Simulation summary

DFT-PBEsol predicts that Br₂Cl₄Rb₂Ti (I4/mmm, No. 139) has an elastic-constant Debye temperature T_D of 154.8 K.
DFT-PBEsol predicts that CaI₄Tl₂ (C2/m, No. 12) has a formation energy of -1.18 eV/atom.